Within r²SCAN, AlZn5Ba4 (space group I4mm, #107) is found to have a product of resistivity and electron mean free path along the least favourable axis of 80.5 ×10⁻¹⁶ Ω m² and a transport spin polarization of 84 %.
Rh6CaSiSb3 (space group P-6m2, #187) was studied in r²SCAN, where its ΔEf equals -0.71 eV per atom.
RaAtF (space group P4/nmm, #129) was studied in r2SCAN+rVV10, where its electron density-of-states effective mass equals 0.22 m₀, its conduction band effective density of states Nc at 300 K equals 2.6e+18 cm⁻³, its energy separation to the next conduction band equals 0.35 eV, its mh equals 1.5 m₀, its DOS effective mass m*_DOS (holes) equals 3.6 m₀ and its NV (300 K) equals 1.7e+20 cm⁻³.
Ga2In3Mg8 (space group Cmmm, #65) was studied in r²SCAN, where its electronic DOS at the Fermi energy equals 0.28 per eV per atom.
Sr2TaO3N (space group Cmcm) was studied in r²SCAN, where its bulk modulus B0 equals 139 GPa.
Within r2SCAN+rVV10, In2PbBr4 (space group C2/m, #12) is found to have a Pb 6s electron count per atom (filled states) of 2.0, a barycentre of the filled part of the Pb 6s band referenced to the valence band edge Ev of -7.61 eV, a Pb 6p electron count per atom (filled states) of 1.4, an In 5s electron count per atom (filled states) of 1.8, a barycentre of the filled part of the In 5s band referenced to the valence band edge Ev of -2.98 eV and an In 5p electron count per atom (filled states) of 0.9.
GaAu8Sc2 (space group Immm, #71) was studied in r²SCAN, where its Sc 3d electron count per atom (filled states) equals 1.9, its mean energy of the filled scandium 3d states measured from the Fermi level equals -2.90 eV, its Au 5d electron count per atom (filled states) equals 9.7, its mean energy of the filled gold 5d states measured from the Fermi level equals -4.87 eV, its Ga 4s electron count per atom (filled states) equals 1.4 and its mean energy of the filled gallium 4s states measured from the Fermi level equals -7.32 eV.
Within r²SCAN, Co3CrP4 (space group Pm, #6) is found to have a product of resistivity and electron mean free path along the least favourable axis of 100 ×10⁻¹⁶ Ω m².